Simulation summary

When Mg1 Pd1 Yb1 in No. 62 is calculated with DFT (r2SCAN), the reflectivity (450 nm) is 61 %, the reflectivity (550 nm) is 67 %, the reflectivity (633 nm) is 67 % and the reflectivity (650 nm) is 68 %.